Computed values

According to r2SCAN on HSE06 geometries, vanadium substituting for Ti in rutile titania [#136] (charge -1, spin 1, about D2h symmetry, nucleus: Ti with 6 O at 1.92 to 2.02 Å, 3.54 Å from the atom with the most spin, mean of 4 alike) (remark: hardly checked against measurements for such a metal; in a test radical the isotropic part was over 25% off the all-electron value) has an A_iso(⁴⁷Ti) of -0.93 MHz and a ⁴⁷Ti anisotropic hyperfine coupling b (A∥ = a + 2b) of -0.24 MHz.
At the DD-PBE0 on HSE06 geometries level, a complex of Ti substituting for In and C substituting for O (Ti_In–C_O) in bixbyite indium(III) oxide (charge +2, spin 1/2, on the In site with 6 O at a mean 2.19 Å, about C1 symmetry, nucleus: Ti with 5 O at 1.97 to 2.07 Å and 1 C at 1.99 Å, part of the defect, 1.99 Å from the atom with the most spin) (remark: transition-metal guests' couplings missed their lab check) shows an A_iso(⁴⁷Ti) of 3.12 MHz and a ⁴⁷Ti anisotropic hyperfine coupling b (A∥ = a + 2b) of 1.01 MHz.